DFT results

| crystal | space group | system | method | remark | result |
|---|---|---|---|---|---|
| NaUSe4 | No. 166 | - | HSE06 | doubtful: this method may have relaxed the cell to another structure than the given one | enthalpy of formation -0.82 eV atom⁻¹ |
| C4H10 | P21/c | -1.2% biaxial strain in the (001) plane | r²SCAN+D3(BJ) | doubtful: two programs disagree under rVV10 | volume 7.4 Å³/atom |
| Pd2Ge | No. 189 | with the lattice vectors of Ni2Ge | LDA | - | density of states N(E) averaged over approximately EF ± 0.2 eV 0.194 states/eV per atom |
| Ba6Ni5O15 | No. 155 | - | BEEF-vdW | - | net magnetization 0.08 μB per atom |